Computed values

[hybrid DFT (HSE06)] tetragonal Ba24Sn7SiO40 [I-4m2]: net magnetic moment = 0.00 μB/atom
[r2SCAN+rVV10] tetragonal Sr8HgBi5 [I-4]: net magnetic moment = 0.07 μB/atom
[rev-vdW-DF2] rhombohedral Sr2IrZnH [R3m]: net magnetic moment = 0.00 μB/atom
[r2SCANh] trigonal Ni3AlO6 [P-3m1] (remark: the magnetic order is undecided): net magnetic moment = 0.25 μB/atom
[DFT (r2SCAN)] tetragonal TlPO3 [P-421c]: net magnetic moment = 0.00 μB/atom
[DFT (r2SCAN)] monoclinic Co6Ga19 [C2/m]: net magnetic moment = 0.00 μB/atom
[DFT (r2SCAN)] triclinic TlBa16Al31O64 [P1]: net magnetic moment = 0.00 μB/atom
[DFT (r2SCAN)] VCr2C2 [Cmcm]: net magnetic moment = 0.00 μB/atom
[r2SCAN+U] monoclinic LiVO(AsO4) [P21/m] (remark: the magnetic order is undecided): net magnetic moment = 0.12 μB/atom
[r2SCAN+rVV10] AgCdInPo3 [Cm]: net magnetic moment = 0.00 μB/atom
[PBE0] triclinic Pb8Ge7WF48 [P-1] (remark: the magnetic order is undecided): net magnetic moment = 0.03 μB/atom
[hybrid DFT (HSE06)] FeAlTeO6 [P-31c]: net magnetic moment = 0.00 μB/atom
[r2SCAN+rVV10] tetragonal In2SnTe [I-42d]: net magnetic moment = 0.00 μB/atom
[DFT (r2SCAN)] orthorhombic Ac2Ir3Sn5 [Ibam]: net magnetic moment = 0.00 μB/atom
[DFT (r2SCAN)] monoclinic Pb4Zr3TiO12 [Pm]: net magnetic moment = 0.00 μB/atom
[r2SCAN+rVV10] Bi3FeO7 [C2221]: net magnetic moment = 0.00 μB/atom
[r2SCAN+U] CaV3O6 [P21/c]: net magnetic moment = 0.50 μB/atom
[DFT (r2SCAN)] tetragonal Mg2Ir5GaB2 [P4/mbm]: net magnetic moment = 0.00 μB/atom
[r2SCAN+rVV10] trigonal Bi4InTe7 [P-3m1]: net magnetic moment = 0.00 μB/atom
[hybrid DFT (HSE06)] cubic La3Ga5O12 [Ia-3d]: net magnetic moment = 0.00 μB/atom
[r2SCAN+rVV10] orthorhombic SrPtCd [Pnma]: net magnetic moment = 0.00 μB/atom
[B3LYP] monoclinic Mg7Hg8CdO16 [C2/m]: net magnetic moment = 0.00 μB/atom
[r2SCAN+rVV10] tetragonal SrAg2Bi2 [P4/nmm]: net magnetic moment = 0.00 μB/atom
[HSEsol] orthorhombic CdAsP [Pna21]: net magnetic moment = 0.00 μB/atom
[r2SCAN0] orthorhombic Sr23YZr4O32 [Cmmm]: net magnetic moment = 0.00 μB/atom
[HSE06+D3] NaGeN [P63mc]: net magnetic moment = 0.00 μB/atom
[DFT (PBEsol)] orthorhombic Sc2HfSe4 [Cmmm]: net magnetic moment = 0.00 μB/atom
[optB86b-vdW] cubic Ge7PF32 [I-43m]: net magnetic moment = 0.00 μB/atom
[r2SCAN+rVV10] monoclinic CdAs2 [P21/c]: net magnetic moment = 0.00 μB/atom
[DFT (r2SCAN)] trigonal PdPt15Si24 [P3m1]: net magnetic moment = 0.00 μB/atom
[DFT (r2SCAN)] trigonal NiCu8 [P-3m1] (remark: the magnetic order is undecided): net magnetic moment = 0.00 μB/atom
[r2SCAN+rVV10] orthorhombic Ca2MnO4 [Cmce]: net magnetic moment = 0.00 μB/atom